YSe2Cl2 [C2/m] by r2SCAN+rVV10 shifted to the HSE06 gap → long-wavelength refractive index 2.17, high-frequency dielectric constant 4.70, refractive index n (λ = 589 nm) 2.36, optical anisotropy Δn in the long-wavelength limit 0.331, refractive-index anisotropy at 589 nm 0.521, optical absorption edge at 1 μm⁻¹ (direct transitions only) 2.86 eV
NaCaCuF6 [P-31c] by r2SCAN shifted to the HSE06 gap → long-wavelength refractive index 1.53, high-frequency dielectric constant 2.33, refractive index n (λ = 589 nm) 1.56, optical anisotropy Δn in the long-wavelength limit 0.040, refractive-index anisotropy at 589 nm 0.044, Vd 22